Calculated properties

- amorphous InGaZnO4 quenched at 270 K/ps, O atom (bonded to 1 In and 2 Ga; to 2 In and 2 Ga without the defect; 3.88 Å from the defect) at an O vacancy holding one H (charge -1; as H on metal; the missing O was bonded to 1 In, 1 Ga and 2 Zn; nearest metals Ga at 1.9 Å, Zn at 2.4 Å, Zn at 2.5 Å, In at 2.9 Å and Ga at 3.4 Å): HSE06 on r2SCAN geometries (remark: such values missed their lab check; a learned potential made the glass; it may ionize in a larger cell; metals trap two of the electrons, and in HSE06 such forms are almost never as stable as charge +1) ¹⁷O C_Q 4.79 MHz